With PBEsol on HSE06 geometries, we obtain for a Taᵢ center in diamond cubic Si (charge 0, spin 1/2, about C3v symmetry, nucleus: Si with 4 Si at 2.35 to 2.48 Å and 1 Ta at 2.73 Å, 2.73 Å from the atom with the most spin, mean of 3 alike) (remark: sensitive to the k-mesh) an integrated spin magnetization in the atom's Voronoi volume of 0.057 electrons.